At the r²SCAN+rVV10 level, a single Cu adatom on the Ru(0001) surface whose outermost layer is one-quarter Pt (remark: not checked against measurements; the program warned about an electronic state; the added element's arrangement is assumed) shows a hopping diffusion barrier in the easiest direction of 0.190 eV.
At the HSE06 hybrid DFT level, Te on Se's site in free-standing monolayer 2H-WSe2 (remark: a lower bound, as the guest's own compounds aren't counted; not checked against measurements) shows a formation energy when neutral (W-rich, with Te from solid Te) of -0.12 eV and a formation energy when neutral (Se-rich, with Te from solid Te) of 0.85 eV.
According to RPBE//r²SCAN+rVV10, the removal of one surface atom as GeF(g) on initially bare Ge(100), with buckled dimers (p(2×2)), after adsorbing 7.8 F per nm² (1.28 nm² cell) (remark: not checked against measurements; a rebuilt layer, which a real surface needn't reach; an upper bound) has a removal energy (at the easiest site found, with any ligands taken from the surface) of 2.75 eV.
According to rev-vdW-DF2, the Ag_Si defect 2.6 Å beneath the Si-terminated MnP-type RhSi(011) surface (axes b < a < c) (remark: this method missed its lab check on pure metals) has a substitution energy (Ag taken from solid Ag, Si returned to solid Si) of 3.31 eV and a segregation energy (from the like site 4.2 Å deep, negative if this site is favored) of -0.12 eV.
According to HSE06 hybrid DFT, a vacancy of Al next to interstitial H in α-Al2O3 (R-3c) (charge 0, spin 1, about C1 symmetry, nucleus: Al with 6 O at 1.82 to 1.99 Å, 4.91 Å from the atom with the most spin) (remark: the ground state is unsure; the isotropic part lacks core polarization) has an isotropic ²⁷Al hyperfine coupling a of -11.2 MHz and an axial ²⁷Al hyperfine coupling b (A∥ = a + 2b) of 0.61 MHz.
At the RPBE on r²SCAN+rVV10 geometries level, one Ir atom on free-standing monolayer 1H-WS2 with one W vacancy (remark: the same calculation in r2SCAN+rVV10 missed its lab check; a lower path may be missing) shows an energy relative to the free atom (at the transition state for passing through) of -8.54 eV and an energy relative to an adatom on the pristine sheet (at the transition state for passing through) of -6.48 eV.
At the PBEsol ΔSCF on HSE06 geometries level, a Si atom (bonded to 3 N at 1.79 to 1.97 Å; 0.0 Å from the defect's centre; 2.5 Å into the amorphous Si3N4 from the interface) at a Si dangling bond (backed by three N) (charge -1; 2.5 Å into the amorphous Si3N4 from the interface) in a stack of Si3N4 with an overlayer of SiO2 (model 2) (remark: atoms' shifts narrowly missed their lab check; one small model of the interface; the frozen core made Si's shifts 12% too large in test molecules) shows a core-level Si 2p binding-energy shift (relative to the same atom without the defect) of -2.03 eV, an initial-state part of the Si 2p shift (relative to the same atom without the defect) of -1.87 eV and a final-state (screening) part of the Si 2p shift (relative to the same atom without the defect) of -0.16 eV.
According to LAK on r²SCAN geometries, a Zn atom (bonded to 4 O; 3.66 Å from the defect) at interstitial H (charge +1; as a hydroxyl; nearest metals In at 2.5 Å, In at 2.7 Å, In at 2.8 Å, Zn at 2.8 Å and In at 2.9 Å) in amorphous In-Ga-Zn oxide (In:Ga:Zn = 2:1:2) (remark: such values missed their lab check; a learned potential made the glass; includes a lasting rearrangement of the glass; the sign means little, as η is near 1) has a quadrupole coupling C_Q of ⁶⁷Zn of -26.2 MHz.
At the rev-vdW-DF2//r²SCAN+rVV10 level, the reaction Ru(EtCp)(dmpd) → Ru(EtCp)* + dmpd* (Ru(EtCp)(dmpd) = (2,4-dimethylpentadienyl)(ethylcyclopentadienyl)ruthenium) on clean molybdenum (110) surface (1.12 nm² cell) (remark: not checked against measurements) shows a reaction energy (from the separated reactants to the adsorbed products) of -4.84 eV.
According to LAK with a full core hole on r²SCAN geometries, an O atom (neighbours Ga at 1.84 Å (which has 4 O), Ga at 1.86 Å (4 O), Zn at 1.89 Å (4 O); 2.48 Å from the defect) at an O vacancy (charge +2; the missing O was bonded to 3 Ga; nearest metals Ga at 2.5 Å, Ga at 2.7 Å, Ga at 3.3 Å, Zn at 3.3 Å and Zn at 3.4 Å) in a-InGaZnO (In:Ga:Zn = 1:2:1) (1 eV broadening, energy scale calibrated to ZnO's measured peak) (remark: such values missed their lab check; a learned potential made the glass; includes a lasting rearrangement of the glass) has an onset of the O K-edge absorption (where the cross-section reaches 0.25 Mb) of 532.73 eV, a centroid of the O K-edge absorption (over 528 to 548 eV) of 538.77 eV, a peak energy of the O K-edge absorption (1st of 3 peaks) of 536.2 eV, a peak energy of the O K-edge absorption (2nd of 3 peaks) of 538.3 eV and a peak energy of the O K-edge absorption (3rd of 3 peaks) of 543.7 eV.
According to r2SCAN meta-GGA, a Ga atom (bonded to 4 O; 3.55 Å from the defect) at an O vacancy holding one H (charge +1; as H on metal; the missing O was bonded to 1 In, 1 Ga and 2 Zn; nearest metals In at 2.0 Å, Zn at 2.3 Å, Zn at 2.4 Å, Ga at 2.7 Å and Zn at 3.5 Å) in a-InGaZnO (In:Ga:Zn = 1:1:2) (remark: not checked against measurements; a learned potential made the glass; includes a lasting rearrangement of the glass; without the cell's charged background, about 0.2 eV higher per unit of positive charge; with the core hole its sign may differ) has an initial-state Ga 1s binding-energy shift (relative to its element's mean in the defect-free film) of -0.36 eV and an initial-state Ga 1s binding-energy shift (relative to the same atom without the defect) of -0.06 eV.
At the RPBE on r²SCAN geometries level, Si impurity in AlNi (Pm-3m) (rich limits set by the pure elements or spontaneous vacancies, ignoring other compounds) (remark: the same calculation in r2SCAN missed its lab check; this route is in doubt) shows an equilibrium activation energy of diffusion by Ni vacancies, from its most stable site (Ni-rich) of 5.62 eV, an equilibrium activation energy of diffusion by Al vacancies, from its most stable site (Ni-rich) of 2.39 eV, an equilibrium activation energy of diffusion by Ni vacancies, from its most stable site (Al-rich) of 2.50 eV and an equilibrium activation energy of diffusion by Al vacancies, from its most stable site (Al-rich) of 3.43 eV.
At the RPBE//r²SCAN+rVV10 level, the reaction Ni(acnac)2* + 2 H* (on O) → Ni vacancy holding 2 H + Ni(acnac)2(g) (acnac = 4-iminopent-2-en-2-olate) at a top Ni atom (originally bonded to 5 O) on clean (100) surface of NiO (1.38 nm² cell) (remark: not checked against measurements) shows a desorption energy of the etch product of -1.09 eV.
At the r²SCAN + defect scattering theory level, an aluminum atom occupying a titanium lattice site in Si2Ti (Fddd) (with a the shortest axis and c the longest) (remark: not checked against measurements) shows a residual resistivity in the dilute limit (averaged over directions) of 25.0 μΩ cm per at.%, a residual resistivity in the dilute limit (along a) of 26.6 μΩ cm per at.%, a residual resistivity in the dilute limit (along b) of 23.0 μΩ cm per at.% and a residual resistivity in the dilute limit (along c) of 25.4 μΩ cm per at.%.
At the HSE06 hybrid DFT level, a tellurium atom occupying an oxygen lattice site in α-quartz O2Si (net spin 1 μB at charge +1 and 0 μB at charge 0) shows a mass-weighted displacement ΔQ between the charge states (+1/0) of 2.03 amu^½ Å and a largest displacement of an atom between the charge states (+1/0) of 0.16 Å.
According to transition-state theory on rev-vdW-DF2//r²SCAN+rVV10, the reaction AlMe2(OiPr) → C5H12AlO* + H* (by C-H scission, on the surface's metal atoms; AlMe2(OiPr) = isopropoxodimethylaluminium) on bare TiN(100) slab (1.16 nm² cell, gas at 10 Pa) (remark: this method missed its lab check on sticking probabilities) has a Arrhenius activation energy of the reaction from the adsorbed state (250 °C) of 1.78 eV, a log10 of the rate constant of the reaction from the adsorbed state in s⁻¹ (250 °C) of -4.5, a log10 of the reverse rate constant in s⁻¹ (250 °C) of 6.4 and a log10 of the reaction probability per collision (250 °C) of -2.2.
According to DFT (PBEsol), an individual rhodium atom adsorbed on Si(111) whose outermost atoms are each terminated by one hydrogen atom (remark: the same calculation in r2SCAN+rVV10 missed its lab check on metal adatoms; it lies within the top layers, so is no ordinary adatom) has an adsorption energy from the free atom (negative if bound) of -5.760 eV.
At the harmonic transition-state theory on optB88-vdW//rev-vdW-DF2 level, the reaction Ir(EtCp)(cod)* → Ir(cyclo[C(CHCH3)CHCHCHCH])(cod)* + H* on Ir(111) precovered with 5.0 O per nm² (1.61 nm² cell, cod: 1,5-cyclooctadiene) (remark: the same calculation in rev-vdW-DF2 missed its lab check on clean surfaces' barriers; any barrier to entering the layer is left out; may be too fast, as any rise to the separated fragments isn't counted) shows a log10 of the reaction probability per collision from the gas (300 °C, if the layer doesn't block it) of 0.0.
According to HSE06 hybrid DFT, a copper atom occupying a zirconium lattice site in monoclinic O2Zr (P2_1/c) (remark: less sure for a partly filled d or f shell; a charge may not be stable; the carriers may be the host's own; the host's gap may be too narrow; this method missed its lab check) has a transition level above valence band (+3/+2) of 0.65 eV and a transition level below conduction band (+3/+2) of 4.62 eV.
According to rev-vdW-DF2, MoO2(NH3)Br2* → MoO2(NH2)Br2* + H* on the Mo/N-terminated β-Mo2N(001) surface (remark: this method puts whole depositions too far uphill) has a reaction energy (each species adsorbed separately) of 0.25 eV.
According to rev-vdW-DF2, Co(cyclo[C(CHCH3)CHCHCHCH])(ads) on cobalt (0001) has a net Bader charge on the adsorbate of -0.47 e, a work function change on adsorption (one adsorbate per 0.85 nm²) of -1.33 eV and a highest harmonic wavenumber of the adsorbate of 3086 cm-1.
At the r²SCAN-D4//ωB97X-D3(BJ) level, gas-phase Fe(CO)2⁺ production via e⁻ + Fe(CO)3 → Fe(CO)2⁺ + CO + 2e⁻ (remark: not checked against measurements) shows a thermochemical threshold energy at 0 K of 8.82 eV.
According to CCSD(T)//ωB97X-D3(BJ), gaseous InMe2I (name: iododimethylindium) (remark: not checked against measurements) has a vertical ionization energy of 8.95 eV, an adiabatic ionization energy of 8.51 eV and an adiabatic electron affinity of 1.00 eV.
At the r2SCAN meta-GGA level, an O atom (bonded to 1 In and 3 Zn; 3.25 Å from the defect) at interstitial H (charge +1; as a hydroxyl; nearest metals In at 2.6 Å, In at 2.6 Å, Zn at 2.8 Å, In at 2.8 Å and Zn at 3.0 Å) in low-density a-InGaZnO4 (ρ = 4.75 g/cm³) (remark: not checked against measurements; a learned potential made the glass; without the cell's charged background, about 0.2 eV higher per unit of positive charge; with the core hole its sign may differ) shows an initial-state O 1s binding-energy shift (relative to its element's mean in the defect-free film) of 0.14 eV and an initial-state O 1s binding-energy shift (relative to the same atom without the defect) of 0.03 eV.
According to PBE0-D3(BJ)//ωB97X-D3(BJ), the gas-phase ion-pair formation e⁻ + SiMe2Br → SiMeBr⁺ + CH3⁻ + e⁻ (remark: not checked against measurements) has a thermochemical threshold energy at 0 K of 10.90 eV.
At the rev-vdW-DF2//r²SCAN+rVV10 level, the reaction Zn* + 2 F* + SiH4(g) → Zn vacancy + ZnHF(g) + SiH3F(g) at a top Zn atom (originally bonded to 4 F and 1 O) on F-terminated wurtzite ZnO(10-10) with 11.9 F/nm² (1.34 nm² cell) (remark: r2SCAN+rVV10 missed its lab check on which materials etch; the surface is metastable, as it has a lower form) shows an overall reaction energy per atom removed of 1.33 eV.
At the r²SCAN-D4/SMD//B3LYP-D4 with no outer waters and a literature proton hydration energy level, the proton dissociation step [Al(C2H3O2)(H2O)5]^2+ <=> [Al(C2H3O2)(OH)(H2O)4]^+ + H^+ in water (ligand, in any protonation state: acetate) (remark: the same calculation in ωB97M-V/SMD missed its lab check; the method's mean absolute error on like measurements is 4.0 log units) shows a pKa at 25 °C of 1.6.
According to scalar-relativistic ωB97M-V, a two-atom system of uncharged Ga and Ge in free space (lowest electronic state found, head-on collision, by centre-of-mass energy) (remark: not checked against measurements) has a distance of closest approach (at 1 eV) of 1.829 Å, a distance of closest approach (at 3 eV) of 1.712 Å, a distance of closest approach (at 10 eV) of 1.500 Å, a distance of closest approach (at 30 eV) of 1.265 Å, a distance of closest approach (at 100 eV) of 1.006 Å and a distance of closest approach (at 300 eV) of 0.798 Å.
At the transition-state theory on rev-vdW-DF2//r²SCAN+rVV10 level, the reaction HfCp(NMe2)3 → Hf(C5H5)(NMe2)2* + NMe2* (HfCp(NMe2)3 = (cyclopentadienyl)tris(dimethylamido)hafnium) at a full inhibitor layer of acetylacetone (enol) (bound by Hacac → C5H7O2* + ½ H2; 2.7 per nm²) on clean copper (111) surface (1.48 nm² cell, gas at 10 Pa) (remark: not checked against measurements; a structure isn't fully relaxed; from a constrained structure, not a true saddle; the inhibitors move aside, over an unknown barrier; with estimated vibrations) shows a log10 of the rate constant of the reaction from the adsorbed state in s⁻¹ (250 °C) of -12.6.
According to r2SCAN meta-GGA, Ca-doped wurtzite ZnO with Ca on 8.33% of cation sites ((0001) film at 0% biaxial strain, one quasi-random Zn44Ca4O48 cell, single domain) (remark: not checked against measurements) has an elastic constant C11 of 197 GPa, an elastic constant C12 of 124 GPa, an elastic constant C13 of 110 GPa, an elastic constant C33 of 185 GPa and an elastic constant C44 of 37 GPa.
At the RPBE level, AgPt5Si (P4/mmm) (remark: not checked against measurements) shows an electron-phonon coupling constant λ of 0.426, a transport electron-phonon coupling constant λ_tr (along a) of 0.413, a transport electron-phonon coupling constant λ_tr (along c) of 0.441 and a logarithmic average phonon energy ω_log of 10.0 meV.
According to rev-vdW-DF2, the reaction Rh(MeCp)(chd)(g) → Rh(s) + cyclo[C(CH2)CHCHCHCH](g) + C6H6(g) + 3/2 H2(g) (chd: 1,3-cyclohexadiene) (remark: this method missed its lab check, putting depositions too far uphill) has an electronic reaction energy of 1.12 eV, a reaction free energy with each gas at 1 bar (200 °C) of -0.93 eV, a reaction free energy with each gas at 1 bar (300 °C) of -1.29 eV and a reaction free energy with each gas at 1 bar (400 °C) of -1.64 eV.